Q: What does PET-MAD give for the (100) Ta3MoC4 surface (Pm-3m, No. 221)?
A: The adsorption energy of whole CH4 by a learned potential, which relaxed the structures is -0.06 eV and the energy of CH4's fragments side by side by a learned potential, which relaxed the structures is 0.58 eV.

Q: What does HSE06 give for Be7Te5Se2 (P21)?
A: The energy of formation is -0.6 eV per atom.

Q: What does r2SCAN give for Sc2O2S (P63/mmc)?
A: The density is 3.78 g/cm³, the energy above competing phases is -34 meV/atom and the cohesive energy is 6.68 eV/atom.

Task: estimate the a learned potential, on slabs that it relaxed and DFT didn't result for BaPtP (P213, No. 198) (face: (1 1 0)).
Answer: mean surface energy of the equilibrium shape, from slabs that a learned potential relaxed and DFT didn't 0.95 J/m², share of the equilibrium shape on its main form of face, from slabs that a learned potential relaxed and DFT didn't 53 %, flatness of the equilibrium shape, from slabs that a learned potential relaxed and DFT didn't 1, elongation of the equilibrium shape, from slabs that a learned potential relaxed and DFT didn't 1, sphericity of the equilibrium shape, from slabs that a learned potential relaxed and DFT didn't 0.96 and share of the equilibrium shape on {110}, from slabs that a learned potential relaxed and DFT didn't 53 %